Calculated properties

RaNiMn₂O₆ (space group Cmcm) by r2SCAN => volumetric mass density 5.90 g/cm3, E_compound − E_competing phases 16 meV per atom, cohesive energy Ec 5.10 eV atom⁻¹
CrVO3 (space group R3c) by r2SCAN+rVV10 => volumetric mass density 5.15 g/cm3, E_compound − E_competing phases 11 meV per atom, total DOS at the Fermi energy 0.04 per eV per atom
SmPtIn (space group P6̄2m) by PBE => volumetric mass density 11.13 g/cm3, E_compound − E_competing phases -84 meV per atom, total DOS at the Fermi energy 0.87 per eV per atom
Cs2NaBr3 (space group Immm) by r2SCAN+rVV10 => volumetric mass density 3.60 g/cm3, E_compound − E_competing phases 78 meV per atom, cohesive energy Ec 3.08 eV atom⁻¹
HeLiBr (space group P6₃mc) by r2SCAN+D4 => volumetric mass density 2.71 g/cm3, E_compound − E_competing phases 78 meV per atom
Zr₂NiSi₂ (space group C2/m) by r2SCAN => volumetric mass density 6.17 g/cm3, E_compound − E_competing phases -4 meV per atom, cohesive energy Ec 6.04 eV atom⁻¹, total DOS at the Fermi energy 0.63 per eV per atom
Mn3CrO4 (space group P-42m) by r2SCAN+U => volumetric mass density 4.63 g/cm3, E_compound − E_competing phases 189 meV per atom
Sr2MgTeO6 (space group C2/m) by r2SCAN => volumetric mass density 5.65 g/cm3, E_compound − E_competing phases -64 meV per atom, cohesive energy Ec 5.01 eV atom⁻¹